Ti2W3S4Se6 (space group P3m1) by rVV10 (remark: without LO-TO splitting) -> top optical phonon 382 cm⁻¹
ordered MgS0.2Se0.8 (space group Immm) by r²SCAN (remark: without LO-TO splitting) -> top optical phonon 320 cm⁻¹
Cu2ZnSiS4 (space group Pc), -1% uniaxial strain along [100] by PBEsol (remark: without LO-TO splitting) -> top optical phonon 509 cm⁻¹
RbF2 (space group I4/mmm), +2% uniaxial strain along [100] by SevenNet-l3i5 (machine-learned potential) (remark: without LO-TO splitting) -> top optical phonon 431 cm⁻¹